Calculated properties

AM05 predicts that a neutral Ge-on-Rh antisite in RhGe (Pnma) (32-atom cell, Ge-rich) (remark: doubtful: it includes the strain energy of another functional's geometry) has a defect formation energy of 0.4 eV.

rev-vdW-DF2 predicts that Hg3Cd3STe5 (Cm) has a computed gap between filled and empty levels of 0.033 eV.